First-principles data

[r²SCAN+rVV10] t-phase (P42/nmc) ZrO2 with Al and Sc dopants on 6.25% and 6.25% of the cation sites and compensating vacancies on 3.12% of the O sublattice, stress-free, one quasi-random Zr28Al2Sc2O62 cell (remark: the tetragonal cell is distorted, and is tetragonal only on average): Al effective coordination number = 4.0, mean bond length around Al = 1.801 Å, Zr effective coordination number = 6.6, mean bond length around Zr = 2.146 Å, Sc effective coordination number = 6.0, mean bond length around Sc = 2.142 Å
[harmonic transition-state theory on rev-vdW-DF2] cleavage of hydrogen from surface-bound CHOH, with COH and H both staying adsorbed, on TaSi2(10-12) terminated by silicon (remark: this method missed its lab check on barriers; the surface itself rearranges): decadic logarithm of the forward rate coefficient in s⁻¹ at 200 °C = 7.8, decadic logarithm of the forward rate coefficient in s⁻¹ at 300 °C = 8.8, decadic logarithm of the forward rate coefficient in s⁻¹ at 400 °C = 9.6, log10 of the site-normalized backward rate constant in s⁻¹ at unit coverages, 300 °C = 7.3
[harmonic transition-state theory on RPBE//rev-vdW-DF2] reaction Ru(PhEt)(chd)* → Ru(PhEt)* + chd* on Ru(0001) precovered with 7.5 NH per nm², 1.59 nm² cell, PhEt: ethylbenzene, chd: 1,3-cyclohexadiene (remark: DFT didn't follow the whole path; may be too fast, as any rise to the separated fragments isn't counted): decadic logarithm of the reactive sticking coefficient at 300 °C in the absence of blocking by the layer = -36.7
[rev-vdW-DF2] (001) face of bare monoclinic HfO2, ordered monolayer of the amine C6H7N (R-NH2 → RNH2*, R = phenyl), 3.79 molecules per nm², 2 per cell (remark: this kind of calculation missed its lab check): z_max(molecules) − z_max(uncoated surface), excluding H atoms = 4.6 Å
[r²SCAN on r²SCAN+rVV10 geometries] polar o-phase (Pca21) ZrO2 (010) film with 2 layers of metal ions and vacuum on both sides, polar axis c, in-plane lattice relaxed, with areas as cut, bare (remark: not checked against measurements; the film left that phase as it relaxed, and what it became depends on the search): surface excess energy per unit area relative to the parent crystal, averaged over both sides = 0.758 J/m^2, energy with respect to the bulk monoclinic (P21/c) phase = 683.9 meV per cation, absolute vacuum-level difference between the two surfaces = 0.00 eV
[DFT (r2SCAN)] ordinary bond between two Si atoms near the boundary between SiO2 and Si0.5Ge0.5(001) epitaxially strained to Si, 1.6 Å into the Si0.5Ge0.5 from interface 1, total charge 0, reaction: Si-Si + HF → Si-F + H-Si (remark: one path at one site in one model; not checked against measurements): formation energy of the initial state from the neutral site and gas-phase HF = -0.35 eV, apparent activation energy relative to the separated neutral site and gas-phase HF = 1.54 eV
[DFT (r2SCAN)] Mn substituting for Ru at the metastable form of the coincidence interface of RuAl(110) with O-terminated α-quartz SiO2(0001), one solute atom per 1.26 nm², matched at 10:6 surface cells, rotated by 0°, SiO2 strained by 1.1% and -1% (remark: not checked against measurements; an idealized interface, with no sites tried inside the SiO2; the partner has distorted; the clean interface may be only metastable; the host has moments that may be an artifact; the interface was relaxed in a higher electronic state): ΔE_seg for the lowest-energy segregation site, bulk RuAl substitutional reference (negative = attractive) = -1.81 eV
[hybrid DFT (HSE06)] substitutional Cl on the O site in amorphous In-Zn-O (In:Zn = 5:1), at an O site originally bonded to Zn at 2.04 Å, In at 2.27 Å, In at 2.32 Å, In at 2.43 Å, In at 2.53 Å (remark: a learned potential made the glass; not checked against measurements; one site in one model): energy of reaction of ½Cl2 with the oxygen vacancy of charge +2 to give a filled site of charge +1 (Fermi level at the bottom of the conduction band, negative if energetically favourable) = -1.38 eV